With r2SCAN, we obtain for an O atom (of a hydroxyl; neighbours Ga at 1.84 Å (which has 4 O), In at 2.15 Å (6 O); H at 0.987 Å; 0.99 Å from the defect) at interstitial H (charge +1; as a hydroxyl; nearest metals Ga at 2.2 Å, Ga at 2.5 Å, In at 2.6 Å, Ga at 2.8 Å and Ga at 3.0 Å) in amorphous In-Ga oxide (In:Ga = 1:5) (remark: not checked against measurements; a learned potential made the glass; without the cell's charged background, about 0.2 eV higher per unit of positive charge; with the core hole its sign may differ) an O 1s BE shift (initial state only) vs. mean O BE of the defect-free film of 0.78 eV and a ΔE_B(O 1s, initial state) with respect to the same site in the defect-free cell of 1.20 eV.
Calculations on an O atom (bonded to 2 In and 1 Ga; 3.02 Å from the defect) at an O vacancy holding two H (charge +2; as one H on metal and a hydroxyl; the missing O was bonded to 1 In, 2 Ga and 1 Zn; nearest metals Ga at 1.8 Å, Ga at 2.3 Å, In at 2.4 Å, Zn at 2.8 Å and Ga at 3.4 Å) in amorphous phase of In-Ga-Zn-O with 2:3:1 cation stoichiometry with r2SCAN (remark: not checked against measurements; a learned potential made the glass; without the cell's charged background, about 0.2 eV higher per unit of positive charge; with the core hole its sign may differ) yield an O 1s BE shift (initial state only) vs. mean O BE of the defect-free film of -0.46 eV and a ΔE_B(O 1s, initial state) with respect to the same site in the defect-free cell of 0.04 eV.
Calculations on an O atom (bonded to 4 In and 1 Zn; 3.34 Å from the defect) at an O vacancy holding two H (charge +2; as one H on metal and a hydroxyl; the missing O was bonded to 2 In and 1 Zn; nearest metals Zn at 1.8 Å, In at 2.2 Å, In at 2.5 Å, In at 3.4 Å and In at 3.4 Å) in amorphous In-Zn oxide (In:Zn = 5:1) with r2SCAN (remark: not checked against measurements; a learned potential made the glass; without the cell's charged background, about 0.2 eV higher per unit of positive charge; with the core hole its sign may differ) yield an O 1s BE shift (initial state only) vs. mean O BE of the defect-free film of 0.36 eV and a ΔE_B(O 1s, initial state) with respect to the same site in the defect-free cell of 0.18 eV.
Calculations on an O atom (bonded to 2 In and 2 Ga; 3.61 Å from the defect) at an O vacancy with one H 3.5 Å away (charge -1; as H on metal; the missing O was bonded to 3 In and 1 Ga; the metals nearest to the vacant site are In at 1.6 Å, In at 1.8 Å, In at 2.2 Å, Zn at 3.5 Å and Ga at 3.6 Å) in InGaZnO₄ (amorphous) with r2SCAN (remark: not checked against measurements; a learned potential made the glass; metals trap two of the electrons, and in HSE06 such forms are almost never as stable as charge +1; without the cell's charged background, about 0.2 eV higher per unit of positive charge; with the core hole its sign may differ) yield an O 1s BE shift (initial state only) vs. mean O BE of the defect-free film of -0.07 eV and a ΔE_B(O 1s, initial state) with respect to the same site in the defect-free cell of -0.26 eV.